{"formula": "PbZnTe2", "case": "neutral Pb vacancy in a sheet, 36-atom cell", "xc": "optPBE-vdW", "WF [eV]": 5.60}
{"formula": "PdNiAuIn2", "sg": "P3m1", "xc": "DFT-PBEsol", "remark": "without LO-TO splitting", "highest-frequency Γ mode without LO–TO splitting [cm⁻¹]": 228}
{"formula": "Mg5RhIn2", "sg": "Amm2", "xc": "DFT-PBEsol", "V/N [Å3/atom]": 19.1}
{"formula": "Ca5Au2 intermetallic", "sg": "C2/c", "case": "(001) surface, 7.6 Å film", "xc": "DFT-PBEsol", "γ_surf [J m-2]": 0.68}
{"formula": "eta-TiNi3(0001) surface", "case": "14.4 Å film", "xc": "DFT (r2SCAN)", "near-Fermi-level density of states (DOS, window half-width ≈ 0.2 eV) [states/eV per atom]": 0.613}
{"formula": "magnesium arsenide Mg4As3", "sg": "I-43d", "case": "Ag-for-Mg substitution, 1 in 16", "xc": "PBEsol+SOC", "near-Fermi-level density of states (DOS, window half-width ≈ 0.4 eV) [states/eV per atom]": 0.115}
{"formula": "Cs2CdGeSO3", "sg": "P1", "xc": "DFT (r2SCAN)", "enthalpy of formation [eV/atom]": -1.56}
{"formula": "TaRhCu3Ni", "sg": "R3m", "xc": "MACE-MPA-0 (machine-learned potential)", "V/N [Å3/atom]": 12.7}
{"formula": "ScMo2Al4 intermetallic", "sg": "I4/mmm", "case": "neutral interstitial C, 28-atom cell", "xc": "AM05", "near-Fermi-level density of states (DOS, window half-width ≈ 0.4 eV) [states/eV per atom]": 0.461}
{"formula": "MgCd2ZnO4", "sg": "C2/m", "case": "(010) surface, 6.3 Å film", "xc": "HISS", "electron affinity (EA) [eV]": 3.80}
{"formula": "palladium platinum nickel germanide PdPtNi2Ge2", "sg": "P4mm", "xc": "optB88-vdW", "near-Fermi-level density of states (DOS, window half-width ≈ 0.4 eV) [states/eV per atom]": 0.249}
{"formula": "Ca2YZn3 intermetallic", "sg": "P4/mmm", "case": "(110) surface, 10.1 Å film", "xc": "DFT-PBEsol", "near-Fermi-level density of states (DOS, window half-width ≈ 0.2 eV) [states/eV per atom]": 0.775}